Computed values

HSE06 predicts that a complex of a fluorine-for-oxygen substitution and a silicon-for-lanthanum substitution in A-lanthanum oxide (charge +1, spin 1/2, on the O site with 6 La at a mean 2.73 Å, about C1 symmetry, nucleus: La with 6 O at 2.33 to 2.83 Å and 1 F at 2.73 Å, with the most spin) (remark: hardly checked against measurements for such a metal; this charge is never the stable one; the cell is far too small for this state; the orbital term is left out, and may be large; the isotropic part lacks core polarization) has a smallest-magnitude principal value of the ¹³⁹La hyperfine tensor of 53.3 MHz, a lanthanum-139 principal hyperfine constant A2 (second largest in magnitude) of 54.9 MHz and a largest-magnitude principal value of the ¹³⁹La hyperfine tensor of 89.6 MHz.